cesium manganese chloride Cs$_3$MnCl$_7$ (P4/mbm) by r2SCAN+U+rVV10 → electron mass (along c) 2.5 m_e
Ba2AgO2Br (R-3m) by r2SCAN+rVV10 → electron density of states mass 2.4 m_e, effective density of conduction states at 300 K 9.5e+19 per cm³, distance to the next conduction band 1.55 eV, hole mass 6.3 m_e, hole density of states mass 15 m_e, effective density of valence states at 300 K 1.5e+21 per cm³
intermetallic WTcIr$_2$ (Cmcm) by DFT (r2SCAN) → states at the Fermi level 0.49 per eV per atom
MoNaO$_5$Sb (P2$_1$/c) by r2SCAN shifted to the HSE06 gap → refractive index at long wavelengths 1.97, electronic permittivity 3.89, refractive index at 589 nm 2.03, birefringence at long wavelengths 0.023, birefringence at 589 nm 0.031, Abbe number 22
F$_6$MgO$_2$V$_2$ (P1) by r2SCAN+U shifted to the HSE06 gap → refractive index at 589 nm (nearly perpendicular to the ab plane) 1.55, refractive index at 589 nm (at 12° from b) 1.80, refractive index at 589 nm (at 15° from a) 1.94
Sr2Rh3PtBi4 (P-4m2) by r2SCAN+rVV10 → reflectance (450 nm) 34 %, reflectance (550 nm) 46 %, reflectance (633 nm) 49 %, reflectance (650 nm) 49 %
CaCr$_2$O$_{10}$P$_2$ (Fddd) by hybrid DFT (HSE06) → sizes of the largest moments within atomic spheres (Cr) 1.86 μB, sizes of the largest moments within atomic spheres (O) 0.32 μB
CsO$_8$P$_2$U (C2/m) by r2SCAN+U → bulk modulus 23 GPa
intermetallic Ca$_2$Au$_6$Sn (P$\bar{3}$m1) by DFT (r2SCAN) → shear modulus 15.9 GPa, Young's modulus 44.9 GPa, Poisson ratio 0.41, density 11.8 g/cm³, hydrostatic bulk modulus 87.1 GPa, universal anisotropy index 3.9
magnesium hafnium vanadium oxide MgHfV$_2$O$_6$ (P1) by r2SCAN+U → mean electron mass 21.00 m_e
Gd$_2$GeO$_5$ (P2$_1$/c) by DFT (r2SCAN) → electrons per atom (filled shells, Ge 4p) 1.0, band centre from the valence band top (filled shells, Ge 4p) -3.74 eV, electrons per atom (filled shells, O 2p) 4.9, band centre from the valence band top (filled shells, O 2p) -1.94 eV
cesium palladium selenide Cs$_2$PdSe$_8$ (I4$_1$/acd) by DFT (r2SCAN) → r2SCAN gap without the coupling 1.39 eV
intermetallic CaRh$_3$GaSn (P$\bar{6}$m2) by DFT (r2SCAN) → states at the Fermi level per eV per atom of its element (Ca 3d) 0.18, states at the Fermi level per eV per atom of its element (Rh 4d) 0.61, states at the Fermi level per eV per atom of its element (Ga 4s) 0.036, states at the Fermi level per eV per atom of its element (Ga 4p) 0.38, states at the Fermi level per eV per atom of its element (Sn 5s) 0.054, states at the Fermi level per eV per atom of its element (Sn 5p) 0.41
intermetallic SrMgZn$_2$ (Pnma) by DFT (r2SCAN) → width of hyperbolic range 0.00 eV, mean interband ε2 from 800 to 2500 nm 42
intermetallic Cs$_2$KAu$_3$Bi$_2$ (R$\bar{3}$m) by hybrid DFT (HSE06) → calculated band gap 1.50 eV
calcium indium oxide Ca$_3$In$_2$O$_6$ (Pmc2$_1$) by DFT (r2SCAN) → volume 13.3 Å³/atom